Relaxed structures from a DFT study of Co substituting for Al at the Σ9 (221)[1-10] symmetric tilt grain boundary in CsCl-type RuAl

They can include metastable forms and reference structures, such as a clean host or a free molecule. Learned potentials proposed many of the starting structures, and made any amorphous part.

A periodic cell (Al71CoRu72, net moment 3.4 μB), relaxed in r2SCAN with the first 21 atoms held:
144
Lattice="6.328 6.328 0 -6.328 6.328 0 0 0 24.4298" pbc="T T T"
Al 0 2.816 0
Ru -2.109 4.213 0
Ru 2.109 4.213 0
Al -4.219 5.723 0
Al 0 5.723 0
Al 4.219 5.723 0
Al -2.109 9.144 0
Al 2.109 9.144 0
Ru 0 10.541 0
Ru -4.219 7.875 1.265
Ru 0 7.875 1.265
Ru 4.219 7.875 1.265
Al -2.109 6.27 1.67
Al 2.109 6.27 1.67
Al 0 12.598 1.67
Al -2.109 6.27 22.76
Al 2.109 6.27 22.76
Al 0 12.598 22.76
Ru -4.219 7.875 23.165
Ru 0 7.875 23.165
Ru 4.219 7.875 23.165
Ru -4.217 4.907 2.19
Ru 0.001 4.907 2.189
Ru 4.218 4.907 2.19
Al -2.107 3.623 2.654
Al 2.11 3.623 2.654
Al 0.001 9.952 2.65
Ru 0.002 2.118 2.94
Ru -2.109 8.446 2.94
Ru 2.112 8.447 2.941
Al -4.218 7.013 3.686
Al 0.001 7.013 3.68
Al 4.22 7.013 3.686
Ru -2.108 5.639 4.167
Ru 2.109 5.639 4.167
Ru 0.001 11.966 4.164
Al 0.001 4.191 4.645
Al -2.109 10.524 4.65
Al 2.11 10.524 4.65
Ru -2.109 2.82 5.096
Ru 2.11 2.82 5.096
Ru 0 9.147 5.089
Al 0.001 1.445 5.557
Al -2.108 7.776 5.563
Al 2.109 7.776 5.563
Ru -4.214 6.331 6.114
Ru 0.001 6.327 6.103
Ru 4.215 6.331 6.114
Al -2.107 4.886 6.668
Al 2.109 4.886 6.668
Al 0.001 11.21 6.66
Ru 0.001 3.511 7.124
Ru -2.112 9.842 7.128
Ru 2.114 9.842 7.128
Al -2.11 2.135 7.576
Al 2.111 2.135 7.576
Al 0.001 8.462 7.553
Ru 0.001 0.686 8.055
Ru -2.098 7.023 8.072
Ru 2.099 7.023 8.072
Al -4.216 5.645 8.54
Al 4.216 5.645 8.54
Al 0 5.651 8.527
Ru -2.085 4.216 9.286
Ru 2.085 4.216 9.286
Ru -0.001 10.515 9.272
Al 0 2.697 9.557
Al -2.126 9.041 9.563
Al 2.125 9.041 9.562
Ru -4.219 7.749 10.036
Ru 4.22 7.75 10.035
Ru 0 7.776 10.064
Al 0.001 0.047 10.54
Al -2.108 6.384 10.564
Al 2.109 6.384 10.563
Ru -4.215 4.778 10.956
Ru 0.002 4.796 10.983
Ru 4.219 4.778 10.956
Ru 0 2.125 12.216
Al -2.136 3.476 12.211
Al 2.136 3.477 12.213
Al -4.23 6.929 12.216
Co 0.001 6.861 12.216
Al 4.228 6.93 12.215
Ru -2.065 8.42 12.216
Ru 2.063 8.422 12.216
Al -0.001 9.87 12.212
Ru -0.001 4.794 13.447
Ru -4.217 4.777 13.475
Ru 4.217 4.778 13.475
Al 0 0.048 13.89
Al -2.108 6.385 13.867
Al 2.108 6.385 13.867
Ru -4.22 7.75 14.395
Ru 0 7.779 14.367
Ru 4.219 7.751 14.395
Al 0 2.697 14.875
Al -2.126 9.042 14.868
Al 2.126 9.042 14.869
Ru -2.085 4.218 15.142
Ru 2.084 4.218 15.142
Ru 0 10.516 15.155
Al -4.217 5.645 15.89
Al 4.216 5.645 15.89
Al 0 5.652 15.903
Ru 0 0.686 16.376
Ru -2.099 7.024 16.359
Ru 2.099 7.024 16.359
Al -2.111 2.136 16.854
Al 2.11 2.136 16.854
Al 0 8.463 16.877
Ru 0 3.512 17.307
Ru -2.114 9.843 17.302
Ru 2.112 9.843 17.303
Al -2.108 4.886 17.762
Al 2.108 4.886 17.762
Al 0 11.209 17.769
Ru -4.214 6.331 18.316
Ru 0 6.327 18.327
Ru 4.214 6.331 18.316
Al 0 1.446 18.873
Al -2.109 7.776 18.867
Al 2.108 7.776 18.867
Ru -2.11 2.819 19.334
Ru 2.11 2.819 19.334
Ru 0 9.147 19.34
Al 0 4.19 19.785
Al -2.11 10.523 19.78
Al 2.109 10.523 19.781
Ru -2.109 5.638 20.263
Ru 2.108 5.638 20.263
Ru -0.001 11.966 20.265
Al -4.219 7.013 20.744
Al 4.218 7.013 20.744
Al 0 7.013 20.75
Ru 0 2.116 21.489
Ru -2.11 8.446 21.49
Ru 2.11 8.446 21.491
Al -2.108 3.623 21.776
Al 2.108 3.623 21.776
Al 0 9.952 21.779
Ru -4.218 4.906 22.24
Ru 0 4.906 22.241
Ru 4.218 4.906 22.24

A periodic cell (Al71CoRu72, net moment 3.9 μB), relaxed in r2SCAN with the first 21 atoms held:
144
Lattice="6.328 6.328 0 -6.328 6.328 0 0 0 24.4298" pbc="T T T"
Al 0 2.816 0
Ru -2.109 4.213 0
Ru 2.109 4.213 0
Al -4.219 5.723 0
Al 0 5.723 0
Al 4.219 5.723 0
Al -2.109 9.144 0
Al 2.109 9.144 0
Ru 0 10.541 0
Ru -4.219 7.875 1.265
Ru 0 7.875 1.265
Ru 4.219 7.875 1.265
Al -2.109 6.27 1.67
Al 2.109 6.27 1.67
Al 0 12.598 1.67
Al -2.109 6.27 22.76
Al 2.109 6.27 22.76
Al 0 12.598 22.76
Ru -4.219 7.875 23.165
Ru 0 7.875 23.165
Ru 4.219 7.875 23.165
Ru -4.218 4.907 2.186
Ru 0.001 4.907 2.189
Ru 4.218 4.907 2.189
Al 0.001 9.952 2.65
Al -2.107 3.624 2.65
Al 2.111 3.621 2.652
Ru 0 2.117 2.941
Ru -2.106 8.445 2.941
Ru 2.111 8.447 2.939
Al -4.218 7.008 3.687
Al 0.002 7.012 3.685
Al 4.219 7.013 3.685
Ru -2.104 5.638 4.165
Ru 2.11 5.635 4.162
Ru -0.004 11.966 4.165
Al 0.001 4.188 4.646
Al -2.109 10.517 4.646
Al 2.11 10.527 4.636
Ru -2.115 2.822 5.092
Ru 2.11 2.813 5.094
Ru 0.007 9.15 5.091
Al 0 1.443 5.562
Al -2.108 7.771 5.562
Al 2.11 7.771 5.551
Ru -4.218 6.316 6.118
Ru 0.01 6.326 6.111
Ru 4.211 6.326 6.112
Al -2.106 4.884 6.659
Al 2.111 4.878 6.659
Al -0.001 11.212 6.658
Ru 0.003 3.511 7.128
Ru -2.11 9.839 7.127
Ru 2.111 9.83 7.14
Al -2.095 2.132 7.558
Al 2.11 2.127 7.57
Al -0.012 8.46 7.558
Ru -0.003 0.68 8.065
Ru -2.105 7.009 8.065
Ru 2.11 7.049 8.065
Al -4.218 5.633 8.55
Al 0.013 5.65 8.535
Al 4.207 5.65 8.535
Ru -2.117 4.192 9.27
Ru 2.11 4.211 9.259
Ru 0.01 10.52 9.268
Al 0.009 2.701 9.563
Al -2.117 9.03 9.563
Co 2.11 9.081 9.551
Ru -4.218 7.745 10.03
Ru 0.027 7.776 10.02
Ru 4.193 7.776 10.02
Al 0.009 0.043 10.549
Al -2.115 6.372 10.549
Al 2.11 6.374 10.547
Ru -0.025 4.783 10.941
Ru 4.249 4.783 10.941
Ru -4.215 4.754 10.969
Al 2.11 3.519 12.132
Ru -0.004 2.118 12.205
Al -0.005 6.931 12.205
Al 4.223 6.93 12.206
Al -4.218 6.952 12.218
Ru -2.104 8.446 12.205
Ru 2.109 8.439 12.204
Al -2.11 3.513 12.277
Al 0.002 9.842 12.274
Ru -4.219 4.807 13.474
Ru 0.017 4.785 13.48
Ru 4.203 4.785 13.481
Al -0.005 0.065 13.887
Al -2.103 6.392 13.887
Al 2.109 6.398 13.878
Ru -4.218 7.755 14.407
Ru 0.003 7.756 14.394
Ru 4.216 7.757 14.394
Al -0.004 2.709 14.863
Al -2.104 9.037 14.864
Al 2.109 9.047 14.856
Ru 2.11 4.214 15.145
Ru -2.109 4.221 15.155
Ru -0.001 10.549 15.154
Al -4.218 5.651 15.901
Al 0 5.652 15.894
Al 4.219 5.652 15.894
Ru 0 0.698 16.379
Ru -2.108 7.026 16.379
Ru 2.11 7.028 16.375
Al -2.109 2.142 16.854
Al 2.109 2.142 16.861
Al 0 8.47 16.854
Ru -0.001 3.517 17.305
Ru -2.109 9.846 17.305
Ru 2.109 9.843 17.304
Al -2.11 4.886 17.769
Al 2.109 4.887 17.764
Al 0.001 11.214 17.769
Ru -4.218 6.333 18.323
Ru 0.001 6.334 18.32
Ru 4.218 6.333 18.32
Al 0 1.451 18.875
Al -2.109 7.78 18.876
Al 2.109 7.78 18.875
Ru -2.108 2.82 19.336
Ru 2.109 2.822 19.337
Ru 0 9.148 19.336
Al 0 4.197 19.783
Al -2.109 10.524 19.783
Al 2.109 10.523 19.783
Ru -2.11 5.639 20.265
Ru 2.109 5.639 20.264
Ru 0 11.967 20.265
Al -4.219 7.014 20.748
Al 0 7.014 20.747
Al 4.218 7.014 20.747
Ru 0 2.119 21.49
Ru -2.11 8.446 21.491
Ru 2.109 8.447 21.491
Al -2.109 3.623 21.777
Al 2.109 3.624 21.777
Al 0 9.951 21.777
Ru -4.218 4.907 22.24
Ru 0 4.907 22.241
Ru 4.218 4.907 22.241

A periodic cell (Al71CoRu72, net moment 3.9 μB), relaxed in r2SCAN with the first 21 atoms held:
144
Lattice="6.328 6.328 0 -6.328 6.328 0 0 0 24.4298" pbc="T T T"
Al 0 2.816 0
Ru -2.109 4.213 0
Ru 2.109 4.213 0
Al -4.219 5.723 0
Al 0 5.723 0
Al 4.219 5.723 0
Al -2.109 9.144 0
Al 2.109 9.144 0
Ru 0 10.541 0
Ru -4.219 7.875 1.265
Ru 0 7.875 1.265
Ru 4.219 7.875 1.265
Al -2.109 6.27 1.67
Al 2.109 6.27 1.67
Al 0 12.598 1.67
Al -2.109 6.27 22.76
Al 2.109 6.27 22.76
Al 0 12.598 22.76
Ru -4.219 7.875 23.165
Ru 0 7.875 23.165
Ru 4.219 7.875 23.165
Ru -4.218 4.905 2.189
Ru 0.001 4.906 2.188
Ru 4.219 4.906 2.188
Al -2.108 3.622 2.653
Al 2.111 3.623 2.651
Al 0.001 9.95 2.653
Ru 0.002 2.118 2.939
Ru -2.107 8.446 2.939
Ru 2.111 8.445 2.939
Al -4.217 7.01 3.683
Al 0 7.012 3.684
Al 4.221 7.011 3.684
Ru -2.107 5.637 4.165
Ru 2.11 5.638 4.162
Ru -0.001 11.964 4.165
Al 0.001 4.194 4.647
Al -2.109 10.522 4.647
Al 2.11 10.518 4.649
Ru -2.107 2.818 5.094
Ru 2.11 2.816 5.089
Ru -0.001 9.146 5.094
Al 0 1.441 5.558
Al -2.108 7.769 5.559
Al 2.11 7.773 5.558
Ru -4.218 6.321 6.108
Ru 0.01 6.329 6.113
Ru 4.21 6.329 6.113
Al -2.107 4.882 6.665
Al 2.111 4.882 6.654
Al 0 11.21 6.665
Ru 0.006 3.506 7.125
Ru -2.112 9.834 7.125
Ru 2.111 9.828 7.133
Al -2.109 2.135 7.563
Al 2.111 2.118 7.558
Al 0.002 8.462 7.563
Ru -0.005 0.693 8.063
Ru -2.103 7.02 8.063
Ru 2.111 6.998 8.101
Al -4.218 5.65 8.534
Al -0.011 5.63 8.535
Al 4.232 5.629 8.535
Ru -2.105 4.203 9.288
Ru 2.11 4.218 9.267
Ru -0.002 10.53 9.288
Al 0 2.717 9.569
Al -2.108 9.045 9.569
Al 2.11 9.038 9.574
Ru 0.021 7.74 10.008
Ru 4.2 7.74 10.009
Ru -4.218 7.769 10.02
Al 0 0.061 10.548
Al -2.107 6.39 10.548
Co 2.111 6.321 10.591
Ru -4.216 4.789 10.951
Ru 0.026 4.793 10.957
Ru 4.198 4.792 10.958
Ru -0.004 2.124 12.207
Al -2.11 3.529 12.236
Al -4.218 6.944 12.208
Al 0.015 6.945 12.204
Al 4.205 6.944 12.205
Ru 2.11 8.45 12.197
Ru -2.105 8.452 12.207
Al 0.003 9.856 12.237
Al 2.11 3.527 12.262
Ru -4.218 4.793 13.476
Ru -0.001 4.793 13.483
Ru 4.221 4.793 13.484
Al -0.001 0.068 13.879
Al -2.107 6.396 13.879
Al 2.11 6.388 13.877
Ru -4.218 7.763 14.396
Ru 0.001 7.759 14.395
Ru 4.218 7.76 14.395
Al 0 2.716 14.863
Al -2.109 9.043 14.863
Al 2.109 9.043 14.856
Ru -2.108 4.22 15.152
Ru 2.109 4.223 15.161
Ru -0.002 10.548 15.152
Al -4.218 5.655 15.892
Al 0 5.656 15.897
Al 4.22 5.656 15.897
Ru 0.001 0.701 16.375
Ru -2.109 7.029 16.375
Ru 2.11 7.03 16.375
Al -2.109 2.143 16.855
Al 2.11 2.144 16.857
Al 0 8.471 16.855
Ru 0 3.519 17.306
Ru -2.109 9.847 17.306
Ru 2.109 9.847 17.303
Al -2.11 4.889 17.766
Al 2.109 4.89 17.769
Al 0.001 11.216 17.766
Ru -4.218 6.334 18.32
Ru 0 6.335 18.322
Ru 4.219 6.335 18.322
Al 0.001 1.452 18.874
Al -2.109 7.78 18.874
Al 2.109 7.781 18.873
Ru -2.109 2.821 19.335
Ru 2.11 2.821 19.336
Ru 0 9.15 19.335
Al 0 4.196 19.784
Al -2.109 10.524 19.784
Al 2.109 10.524 19.782
Ru -2.11 5.64 20.264
Ru 2.109 5.641 20.265
Ru 0 11.968 20.264
Al -4.219 7.015 20.747
Al 0 7.015 20.748
Al 4.219 7.015 20.748
Ru 0 2.119 21.49
Ru -2.109 8.446 21.49
Ru 2.11 8.447 21.491
Al -2.109 3.624 21.777
Al 2.109 3.624 21.777
Al 0 9.952 21.777
Ru -4.218 4.907 22.24
Ru 0 4.907 22.24
Ru 4.219 4.907 22.241

A periodic cell (Al71CoRu72, net moment 3.1 μB), relaxed in r2SCAN with the first 21 atoms held:
144
Lattice="6.328 6.328 0 -6.328 6.328 0 0 0 24.4298" pbc="T T T"
Al 0 2.816 0
Ru -2.109 4.213 0
Ru 2.109 4.213 0
Al -4.219 5.723 0
Al 0 5.723 0
Al 4.219 5.723 0
Al -2.109 9.144 0
Al 2.109 9.144 0
Ru 0 10.541 0
Ru -4.219 7.875 1.265
Ru 0 7.875 1.265
Ru 4.219 7.875 1.265
Al -2.109 6.27 1.67
Al 2.109 6.27 1.67
Al 0 12.598 1.67
Al -2.109 6.27 22.76
Al 2.109 6.27 22.76
Al 0 12.598 22.76
Ru -4.219 7.875 23.165
Ru 0 7.875 23.165
Ru 4.219 7.875 23.165
Ru -4.218 4.907 2.188
Ru 0 4.907 2.189
Ru 4.219 4.907 2.188
Al -2.108 3.624 2.653
Al 2.11 3.623 2.652
Al 0.001 9.952 2.652
Ru 0.001 2.119 2.941
Ru -2.108 8.447 2.94
Ru 2.111 8.447 2.94
Al -4.218 7.014 3.683
Al 0.001 7.012 3.681
Al 4.219 7.014 3.683
Ru -2.109 5.64 4.164
Ru 2.109 5.64 4.164
Ru 0 11.97 4.161
Al 0 4.197 4.646
Al -2.109 10.525 4.645
Al 2.11 10.525 4.645
Ru -2.109 2.821 5.093
Ru 2.109 2.821 5.093
Ru 0 9.148 5.09
Al 0 1.447 5.561
Al -2.109 7.779 5.558
Al 2.109 7.779 5.558
Ru -4.213 6.334 6.109
Ru 0 6.332 6.108
Ru 4.214 6.334 6.11
Al 0.001 11.223 6.644
Al -2.108 4.887 6.664
Al 2.11 4.886 6.663
Ru 0.001 3.514 7.126
Ru -2.106 9.847 7.121
Ru 2.108 9.847 7.121
Al -2.11 2.139 7.572
Al 2.111 2.138 7.572
Al 0.001 8.466 7.568
Ru 0 0.694 8.062
Ru -2.103 7.026 8.06
Ru 2.104 7.026 8.059
Al 0 5.644 8.532
Al -4.218 5.652 8.538
Al 4.219 5.652 8.538
Ru 0 10.54 9.25
Ru -2.109 4.218 9.281
Ru 2.109 4.218 9.281
Al -0.001 2.708 9.571
Al -2.105 9.052 9.559
Al 2.104 9.052 9.559
Ru -4.212 7.761 10.036
Ru 0 7.769 10.042
Ru 4.212 7.76 10.036
Al -2.098 6.4 10.548
Al 2.099 6.401 10.548
Al 0 0.042 10.557
Ru -4.185 4.794 10.957
Ru 0.004 4.794 10.951
Ru 4.187 4.794 10.957
Co -0.001 9.883 11.826
Ru -0.001 2.117 12.213
Al -2.101 3.521 12.241
Al 2.102 3.52 12.25
Al -4.21 6.942 12.218
Al 4.209 6.942 12.219
Al -0.001 6.951 12.229
Ru -2.08 8.489 12.221
Ru 2.079 8.491 12.222
Ru -4.25 4.765 13.48
Ru -0.001 4.794 13.481
Ru 4.25 4.766 13.48
Al 0 0.06 13.875
Al -2.116 6.387 13.885
Al 2.115 6.387 13.886
Ru 0 7.743 14.423
Ru -4.218 7.755 14.4
Ru 4.218 7.755 14.4
Al 0.001 2.711 14.863
Al -2.108 9.028 14.878
Al 2.108 9.028 14.879
Ru -2.119 4.212 15.146
Ru 2.118 4.213 15.148
Ru 0 10.53 15.143
Al -4.217 5.645 15.893
Al 0 5.641 15.899
Al 4.217 5.645 15.893
Ru 0 0.689 16.373
Ru -2.11 7.016 16.381
Ru 2.11 7.016 16.382
Al -2.109 2.135 16.86
Al 2.109 2.135 16.86
Al 0 8.461 16.872
Ru 0 3.509 17.303
Ru -2.11 9.84 17.309
Ru 2.11 9.84 17.309
Al -2.108 4.878 17.768
Al 2.108 4.878 17.769
Al 0 11.207 17.766
Ru -4.218 6.327 18.321
Ru 0 6.325 18.325
Ru 4.219 6.326 18.321
Al 0 1.446 18.872
Al -2.109 7.775 18.878
Al 2.109 7.775 18.878
Ru -2.109 2.815 19.338
Ru 2.11 2.815 19.338
Ru 0.001 9.145 19.341
Al 0 4.19 19.784
Al -2.11 10.52 19.786
Al 2.11 10.52 19.786
Ru -2.11 5.636 20.265
Ru 2.109 5.636 20.265
Ru 0 11.965 20.265
Al -4.219 7.01 20.748
Al 0 7.011 20.75
Al 4.218 7.011 20.748
Ru 0 2.116 21.491
Ru -2.11 8.445 21.492
Ru 2.11 8.445 21.493
Al -2.109 3.622 21.778
Al 2.109 3.622 21.778
Al 0 9.951 21.779
Ru -4.219 4.906 22.242
Ru 0 4.905 22.241
Ru 4.218 4.906 22.242

A slab (Al71CoRu72, net moment 12 μB), relaxed in r2SCAN with the first 21 atoms held:
144
Lattice="6.328 6.328 0 -6.328 6.328 0 0 0 36.23" pbc="T T F"
Al -2.109 6.254 15.664
Al 2.109 6.254 15.664
Al 0 12.582 15.664
Ru -4.219 7.867 16.067
Ru 0 7.867 16.067
Ru 4.219 7.867 16.067
Ru -2.109 4.2 17.331
Ru 2.109 4.2 17.331
Al -4.219 5.71 17.33
Al 0 5.71 17.33
Al 4.219 5.71 17.33
Ru 0 10.528 17.331
Al 0 2.807 17.37
Al -2.109 9.135 17.37
Al 2.109 9.135 17.37
Ru -4.219 7.859 18.601
Ru 0 7.859 18.601
Ru 4.219 7.859 18.601
Al -2.109 6.256 18.995
Al 2.109 6.256 18.995
Al 0 12.584 18.995
Ru -4.22 4.977 6.465
Ru -0.008 4.965 6.496
Ru 4.222 4.965 6.497
Al 0 0.094 6.798
Al -2.112 6.423 6.798
Al 2.107 6.433 6.817
Ru -4.22 7.7 7.286
Ru -0.005 7.712 7.272
Ru 4.221 7.712 7.272
Al 0.002 2.724 7.77
Al -2.114 9.052 7.771
Al 2.108 9.069 7.771
Ru 2.108 4.205 8.037
Ru -2.105 4.201 8.052
Ru -0.007 10.529 8.052
Co -4.22 5.607 8.782
Al 0 5.66 8.84
Al 4.216 5.66 8.84
Ru 0.027 0.675 9.277
Ru -2.138 7.003 9.278
Ru 2.108 7.025 9.284
Al 2.108 2.131 9.746
Al 0.001 8.437 9.747
Al 4.216 8.437 9.747
Ru -0.004 3.492 10.202
Ru -2.107 9.82 10.202
Ru 2.109 9.84 10.206
Al -2.1 4.872 10.679
Al 2.109 4.881 10.675
Al -0.009 11.2 10.679
Ru -4.218 6.308 11.18
Ru -0.003 6.322 11.226
Ru 4.222 6.322 11.226
Al 0.001 1.433 11.775
Al -2.11 7.761 11.776
Al 2.109 7.758 11.78
Ru -2.113 2.808 12.235
Ru 2.109 2.807 12.232
Ru 0.003 9.137 12.235
Al -0.002 4.182 12.685
Al -2.109 10.51 12.685
Al 2.109 10.512 12.689
Ru -2.118 5.633 13.168
Ru 2.108 5.629 13.166
Ru 0.007 11.961 13.168
Al -4.219 7.006 13.642
Al -0.002 7.004 13.649
Al 4.22 7.004 13.649
Ru 0.001 2.109 14.397
Ru -2.109 8.437 14.398
Ru 2.11 8.438 14.403
Al -2.107 3.613 14.674
Al 2.11 3.613 14.674
Al -0.001 9.941 14.674
Ru -4.218 4.895 15.142
Ru -0.001 4.897 15.14
Ru 4.22 4.897 15.14
Ru -4.219 4.89 19.518
Ru 0 4.89 19.518
Ru 4.219 4.89 19.518
Al -2.109 3.607 19.982
Al 2.109 3.607 19.982
Al 0 9.935 19.982
Ru 0 2.097 20.279
Ru -2.11 8.425 20.279
Ru 2.109 8.425 20.278
Al -4.219 6.988 21.03
Al -0.001 6.988 21.029
Al 4.218 6.988 21.029
Ru -2.11 5.624 21.489
Ru 2.109 5.624 21.489
Ru -0.001 11.952 21.489
Al -0.001 4.188 21.976
Al -2.11 10.516 21.976
Al 2.109 10.516 21.975
Ru -2.11 2.798 22.42
Ru 2.109 2.797 22.42
Ru 0 9.126 22.42
Al 0 1.427 22.899
Al -2.11 7.755 22.899
Al 2.109 7.755 22.899
Ru -4.219 6.321 23.477
Ru -0.001 6.321 23.477
Ru 4.218 6.321 23.477
Al -2.11 4.882 23.955
Al 2.109 4.881 23.955
Al 0 11.21 23.955
Ru 0 3.506 24.444
Ru -2.109 9.834 24.444
Ru 2.109 9.835 24.444
Al -2.109 2.122 24.914
Al 2.109 2.122 24.914
Al 0 8.45 24.914
Ru 0 0.68 25.411
Ru -2.109 7.008 25.411
Ru 2.11 7.008 25.411
Al -4.219 5.585 25.973
Al 0 5.586 25.973
Al 4.219 5.585 25.973
Ru -2.11 4.216 26.448
Ru 2.109 4.216 26.448
Ru -0.001 10.544 26.448
Al 0 2.787 26.904
Al -2.11 9.115 26.904
Al 2.109 9.115 26.904
Ru -4.219 7.711 27.359
Ru -0.001 7.711 27.359
Ru 4.218 7.711 27.359
Al -0.001 0 27.902
Al -2.11 6.328 27.902
Al 2.109 6.328 27.902
Ru -4.22 4.894 28.494
Ru -0.001 4.894 28.494
Ru 4.218 4.894 28.494
Al -2.11 3.473 28.871
Al 2.109 3.473 28.871
Al 0 9.801 28.871
Ru 0 2.109 29.372
Ru -2.109 8.437 29.372
Ru 2.109 8.437 29.372
Al -4.219 7.09 29.735
Al -0.001 7.09 29.735
Al 4.218 7.09 29.735

A slab (Al71CoRu72, net moment 11.4 μB), relaxed in r2SCAN with the first 21 atoms held:
144
Lattice="6.328 6.328 0 -6.328 6.328 0 0 0 36.23" pbc="T T F"
Al -2.109 6.254 15.664
Al 2.109 6.254 15.664
Al 0 12.582 15.664
Ru -4.219 7.867 16.067
Ru 0 7.867 16.067
Ru 4.219 7.867 16.067
Ru -2.109 4.2 17.331
Ru 2.109 4.2 17.331
Al -4.219 5.71 17.33
Al 0 5.71 17.33
Al 4.219 5.71 17.33
Ru 0 10.528 17.331
Al 0 2.807 17.37
Al -2.109 9.135 17.37
Al 2.109 9.135 17.37
Ru -4.219 7.859 18.601
Ru 0 7.859 18.601
Ru 4.219 7.859 18.601
Al -2.109 6.256 18.995
Al 2.109 6.256 18.995
Al 0 12.584 18.995
Ru -4.219 4.884 6.478
Ru 0.004 5.002 6.493
Ru 4.212 5.003 6.492
Al 0.023 0.083 6.814
Al -2.134 6.411 6.815
Al 2.109 6.485 6.776
Ru -4.219 7.712 7.255
Ru 0.008 7.72 7.292
Ru 4.209 7.72 7.292
Al 0.016 2.73 7.77
Al -2.127 9.059 7.768
Co 2.109 9.074 7.764
Ru -2.108 4.17 8.04
Ru 2.107 4.235 8.029
Ru -0.003 10.498 8.04
Al -4.219 5.647 8.805
Al -0.008 5.646 8.845
Al 4.224 5.646 8.844
Ru 0.006 0.681 9.277
Ru -2.116 7.009 9.277
Ru 2.108 7.033 9.269
Al 2.109 2.115 9.73
Al -2.095 2.104 9.755
Al -0.015 8.432 9.755
Ru 0 3.495 10.203
Ru -2.111 9.823 10.203
Ru 2.109 9.811 10.171
Al -2.109 4.877 10.678
Al 2.109 4.873 10.669
Al -0.001 11.204 10.679
Ru -4.218 6.309 11.214
Ru 0.008 6.318 11.227
Ru 4.211 6.318 11.227
Al -0.001 1.431 11.775
Al -2.109 7.76 11.775
Al 2.109 7.762 11.776
Ru -2.116 2.815 12.231
Ru 2.109 2.807 12.227
Ru 0.007 9.143 12.231
Al -0.001 4.178 12.686
Al -2.11 10.506 12.686
Al 2.109 10.514 12.687
Ru -2.107 5.631 13.169
Ru 2.108 5.629 13.167
Ru -0.004 11.959 13.169
Al -4.219 7.006 13.643
Al 0.001 7.009 13.648
Al 4.217 7.009 13.648
Ru -0.001 2.109 14.399
Ru -2.107 8.437 14.399
Ru 2.11 8.439 14.399
Al -2.109 3.614 14.675
Al 2.11 3.611 14.671
Al 0 9.942 14.676
Ru -4.218 4.897 15.141
Ru 0.001 4.896 15.141
Ru 4.218 4.896 15.141
Ru -4.219 4.89 19.518
Ru 0 4.89 19.518
Ru 4.218 4.89 19.518
Al -2.109 3.608 19.982
Al 2.109 3.608 19.982
Al 0 9.935 19.982
Ru 0 2.097 20.279
Ru -2.11 8.425 20.278
Ru 2.109 8.425 20.278
Al -4.219 6.988 21.029
Al -0.001 6.988 21.029
Al 4.218 6.988 21.029
Ru -2.11 5.624 21.489
Ru 2.108 5.624 21.489
Ru -0.001 11.952 21.489
Al -0.001 4.188 21.975
Al -2.11 10.516 21.975
Al 2.109 10.516 21.975
Ru -2.11 2.798 22.42
Ru 2.109 2.798 22.42
Ru 0 9.126 22.42
Al 0 1.427 22.899
Al -2.11 7.755 22.899
Al 2.109 7.755 22.899
Ru -4.219 6.322 23.477
Ru -0.001 6.322 23.477
Ru 4.218 6.322 23.477
Al -2.11 4.882 23.955
Al 2.109 4.882 23.955
Al 0 11.21 23.955
Ru 0 3.507 24.444
Ru -2.109 9.835 24.443
Ru 2.109 9.835 24.444
Al -2.109 2.123 24.914
Al 2.109 2.123 24.914
Al 0 8.451 24.914
Ru 0 0.68 25.411
Ru -2.109 7.008 25.411
Ru 2.11 7.008 25.411
Al -4.219 5.586 25.973
Al 0 5.586 25.973
Al 4.219 5.586 25.973
Ru -2.11 4.217 26.448
Ru 2.109 4.217 26.448
Ru 0 10.545 26.448
Al 0 2.788 26.904
Al -2.11 9.116 26.904
Al 2.109 9.116 26.904
Ru -4.219 7.711 27.359
Ru 0 7.711 27.359
Ru 4.218 7.711 27.359
Al -0.001 0.001 27.902
Al -2.11 6.329 27.902
Al 2.109 6.329 27.902
Ru -4.219 4.895 28.494
Ru -0.001 4.895 28.494
Ru 4.218 4.895 28.494
Al -2.11 3.473 28.871
Al 2.109 3.473 28.87
Al 0 9.801 28.87
Ru 0 2.109 29.372
Ru -2.109 8.437 29.372
Ru 2.109 8.437 29.372
Al -4.219 7.091 29.735
Al -0.001 7.091 29.735
Al 4.218 7.091 29.735
